First-principles data

[r²SCAN+rVV10] Si(100)-(2×1), with one H on each dimer atom, carrying the product of Ru(PhEt)(Et-chd) → Ru(PhEt)* + Et-chd, H2 adsorbed, 1.18 nm² supercell (remark: the precursor's own reaction is doubtful): closest H···Si contact, H of the molecule to Si of the surface = 3.24 Å